With PBEsol, we obtain for a film with its surfaces parallel to the (11-20) planes of Mg-Zn-In compound MgZnIn (around 9 angstroms thick, outermost indium swapped out for aluminum) a D(E) averaged from about 0.2 eV below to about 0.2 eV above EF of 0.503 states/eV per atom.
With PBEsol, we obtain for AsGa4NP2 (P3m1, no. 156) a D(E) averaged from about 0.2 eV below to about 0.2 eV above EF of 0.068 states/eV per atom.
Calculations on the (100) surface plane of manganese germanide MnGe2 (I4/mcm, no. 140) (11.7 Å slab) with PBEsol yield a D(E) averaged from about 0.2 eV below to about 0.2 eV above EF of 0.860 states/eV per atom, a degree of spin polarisation around EF of -10.72 % and a maximum local spin moment of 1.754 μ_B.
Calculations on the Co-Pd compound Co3Pd (I4/mmm, no. 139) with HISS yield a D(E) averaged from about 0.2 eV below to about 0.2 eV above EF of 0.457 states/eV per atom, a degree of spin polarisation around EF of -56.97 % and a maximum local spin moment of 2.041 μ_B.
With PBEsol, we obtain for the (110) surface plane of rhodium zinc boride Rh2ZnB (Cmcm, no. 63) (5.6 Å slab) a D(E) averaged from about 0.2 eV below to about 0.2 eV above EF of 0.517 states/eV per atom.
Calculations on the (10-10) surface plane of Mg-In-Ga compound Mg6In2Ga (P-62m, no. 189) (6.9 Å slab) with r2SCAN (remark: doubtful: the k-mesh, or the interpolation on it, may be too coarse) yield a D(E) averaged from about 0.2 eV below to about 0.2 eV above EF of 0.211 states/eV per atom.
With HSEsol, we obtain for the (10-10) surface of Zr3Mn3Ge2Si (P-62m) (5.7 Å film) a D(E) averaged from about 0.2 eV below to about 0.2 eV above EF of 0.537 states/eV per atom, a degree of spin polarisation around EF of -30.35 % and a maximum local spin moment of 3.793 μ_B.
Calculations on InS4Se4Ta4(001) (F-43m, no. 216) (10.4 Å slab) with r2SCAN yield a D(E) averaged from about 0.2 eV below to about 0.2 eV above EF of 0.330 states/eV per atom.
Calculations on Ge2LaPdSi(100) (I4mm, no. 107) (4.4 Å slab) with r2SCAN+D3(BJ)-ATM (remark: doubtful) yield a D(E) averaged from about 0.2 eV below to about 0.2 eV above EF of 0.466 states/eV per atom.
With r2SCAN+SOC, we obtain for RuAl6Si2 (P-62m) a D(E) averaged from about 0.2 eV below to about 0.2 eV above EF of 0.277 states/eV per atom.
With optB86b-vdW, we obtain for the (100) surface plane of strontium magnesium palladium germanide SrMgPdGe2 (I-4m2, no. 119) (8.6 Å slab) (remark: doubtful) a D(E) averaged from about 0.2 eV below to about 0.2 eV above EF of 0.481 states/eV per atom.
Calculations on the (010) surface of Sc6NiZn5 (Cmmm) (20.8 Å film) with LDA yield a D(E) averaged from about 0.2 eV below to about 0.2 eV above EF of 0.863 states/eV per atom.
Calculations on the (110) surface plane of Ta-Co compound TaCo (Cmcm, no. 63) (4.2 Å slab) with HSE06 yield a D(E) averaged from about 0.2 eV below to about 0.2 eV above EF of 0.573 states/eV per atom.
With HISS, we obtain for the (110) surface of HfTiCu (P4/nmm) (6.5 Å film) a D(E) averaged from about 0.2 eV below to about 0.2 eV above EF of 0.941 states/eV per atom.
Calculations on the (100) surface plane of Au-Cu-In compound Au4Cu4In (I4/m, no. 87) (4.0 Å slab) with r2SCAN (remark: doubtful) yield a D(E) averaged from about 0.2 eV below to about 0.2 eV above EF of 0.309 states/eV per atom.
With PBEsol, we obtain for the (110) surface plane of Hf-Zr-Co compound Hf2ZrCo3 (P4/mmm, no. 123) (4.4 Å slab) a D(E) averaged from about 0.2 eV below to about 0.2 eV above EF of 0.774 states/eV per atom and a maximum local spin moment of 0.000 μ_B.
With PBEsol, we obtain for the (111) surface plane of Ni-Cd compound NiCd3 (Pm-3m, no. 221) (7.1 Å slab) (remark: doubtful) a D(E) averaged from about 0.2 eV below to about 0.2 eV above EF of 0.667 states/eV per atom.
Calculations on the (100) surface plane of zirconium palladium germanide Zr2PdGe2 (P4/mbm, no. 127) (13.2 Å slab) with r2SCAN+D3(BJ)-ATM yield a D(E) averaged from about 0.2 eV below to about 0.2 eV above EF of 0.575 states/eV per atom.
Calculations on the (110) surface plane of Zr-Ag-In compound ZrAg2In (Fm-3m, no. 225) (7.1 Å slab) with HSE06 yield a D(E) averaged from about 0.2 eV below to about 0.2 eV above EF of 0.507 states/eV per atom.
With BEEF-vdW, we obtain for the (110) surface plane of Hf-Cu-In compound HfCu2In (Fm-3m, no. 225) (6.7 Å slab) a D(E) averaged from about 0.2 eV below to about 0.2 eV above EF of 0.683 states/eV per atom.
Calculations on the gold antimonide Au2Sb (P6_3/mmc, no. 194) with PBEsol yield a D(E) averaged from about 0.2 eV below to about 0.2 eV above EF of 0.340 states/eV per atom.
With PBEsol, we obtain for HfP2Sb2Zr3(11-20) (P3m1, no. 156) (9.5 Å slab) a D(E) averaged from about 0.2 eV below to about 0.2 eV above EF of 0.461 states/eV per atom.
Calculations on a film with its surfaces parallel to the (110) planes of Sc-Hf-Ga compound Sc2HfGa (film thickness ~9 Å, plane indexed on the ordered lattice, In replacing the outermost Ga atoms) with HSE06 yield a D(E) averaged from about 0.2 eV below to about 0.2 eV above EF of 0.840 states/eV per atom.
Calculations on the (100) surface plane of Re-Ru compound Re3Ru (Imm2, no. 44) (4.1 Å slab) with PBEsol yield a D(E) averaged from about 0.2 eV below to about 0.2 eV above EF of 1.022 states/eV per atom.
With optB86b-vdW, we obtain for a (100) film of MoB (about 8 Å thick, with Ta for the outermost Mo) a D(E) averaged from about 0.2 eV below to about 0.2 eV above EF of 0.639 states/eV per atom.
With BLYP, we obtain for TiMnSb (P4/nmm) a D(E) averaged from about 0.2 eV below to about 0.2 eV above EF of 0.552 states/eV per atom.
Calculations on B2C3Tb2 (Cmmm, no. 65) with HSE06 yield a D(E) averaged from about 0.2 eV below to about 0.2 eV above EF of 0.096 states/eV per atom, a degree of spin polarisation around EF of -35.66 % and a maximum local spin moment of 5.988 μ_B.
Calculations on the (100) surface of Au5Ag2Al (Pbam) (14.0 Å film) with HSE06 (remark: doubtful) yield a D(E) averaged from about 0.2 eV below to about 0.2 eV above EF of 0.198 states/eV per atom.
Calculations on In3SbTe2(100) (Immm, no. 71) (6.5 Å slab) with HSE06 yield a D(E) averaged from about 0.2 eV below to about 0.2 eV above EF of 0.476 states/eV per atom.
Calculations on the (110) surface of Nb5Mo3 (P4/mmm) (4.5 Å film) with r2SCAN yield a D(E) averaged from about 0.2 eV below to about 0.2 eV above EF of 1.332 states/eV per atom.
Calculations on a film with its surfaces parallel to the (100) planes of Pt-Ni-Ga compound Pt4Ni4Ga (film thickness ~8 Å, plane indexed on the ordered lattice, Au replacing the outermost Ni atoms) with r2SCAN yield a D(E) averaged from about 0.2 eV below to about 0.2 eV above EF of 0.849 states/eV per atom.
Calculations on a (100) film of SrMgAg5 (about 7 Å thick, with Au for the outermost Ag) with HSE06 (remark: doubtful) yield a D(E) averaged from about 0.2 eV below to about 0.2 eV above EF of 0.318 states/eV per atom.